First-principles data

DD-r²SCAN run on wurtzite gallium(III) nitride, S incorporated on the N sublattice neighboring F incorporated on the N sublattice, total magnetization (μB): 0 for q = +3, 1 for q = +2, metastable minimum for q = +3 (remark: one charge is never the lowest (negative U); the pair isn't bound at some charges) finished: (2+/3+) defect level above the top of the valence band = 2.30 eV, (2+/3+) defect level below the bottom of the conduction band = 1.39 eV
ωB97M-V/SMD//B3LYP-D4 run on third transition state in the aqueous cleavage of the Si-C bond of SiF3-CF3 (a cluster model of a low-k film, as made or after a plasma) by HF2⁻, 3 further explicit waters, etchant at 1 mol/L, associative path; at this point: Si-C breaks and 2 H transfers finished: Si-C Wiberg bond order (bond to the leaving group) = 0.15, partial charge on the central Si from IAO population analysis = 2.03 e, IAO charge on the leaving C = 0.39 e
LAK on r²SCAN geometries run on non-crystalline In–Ga–Zn oxide with [In]:[Ga]:[Zn] = 1:4:1, O atom (bonded to 2 Ga and 1 Zn; 2.62 Å from the defect) at an O vacancy holding two H (charge 0; as two H on metals; the missing O was bonded to 2 Ga and 1 Zn; nearest metals Ga at 1.8 Å, Ga at 2.4 Å, Zn at 2.6 Å, Ga at 3.0 Å and Ga at 3.6 Å) (remark: such values missed their lab check; a learned potential made the glass; includes a lasting rearrangement of the glass) finished: ¹⁷O quadrupolar coupling constant C_Q = 5.15 MHz
r²SCAN ΔSCF on r²SCAN+rVV10 geometries run on clean (111) surface of copper, C atom (bonded to N and 3 C) of intact adsorbed tBuNHNH2, areal coverage of 1.14 per square nanometer (remark: not checked against measurements) finished: initial-state part of the C 1s shift (relative to C bonded to N and 3 C in gaseous tBuNHNH2, after adding the adsorbate-free surface's work function) = 2.34 eV